compound	symmetry	functional	bulk modulus [GPa]
Hg5SeTe4	R3m, no. 160	DFT (PBEsol)	43
Mg2CdTeO6	R3, no. 146	DFT (PBEsol)	135
MgCd2SSe2	Cmc21, no. 36	DFT (PBEsol)	53
Cu3Al	I4/mmm, no. 139	PET-OMAD-S (machine-learned potential)	136
Mg2SiSn	I4/mmm, no. 139	DFT (PBEsol)	57
AgSbSe	Pnma, no. 62	PET-OMAD-S (machine-learned potential)	44
PbB2S4	I422, no. 97	DFT (PBEsol)	52
Ca4O3F2	C2/m, no. 12	PET-OMAD-S (machine-learned potential)	81
MgScHf2N	P4/mmm, no. 123	PET-MAD-S 1.6 (machine-learned potential)	113
IrGe2	Pnnm, no. 58	PET-OMat-S (machine-learned potential)	135
Cd3HgZn3S7	R3m, no. 160	DFT (PBEsol)	66
V7Ge	Pm-3, no. 200	PET-OMat-S (machine-learned potential)	179
Sr2Ni2In5Sn	C2	MACE-MPA-0 (machine-learned potential)	48
CaAg2Te2	P-3m1, no. 164	PET-OMAD-S+D3(BJ) (machine-learned potential)	55
Ti3MoC2N2	Cmmm, no. 65	MACE-MPA-0 (machine-learned potential)	309
Mg2NiAu	Fm-3m, no. 225	DFT (PBEsol)	96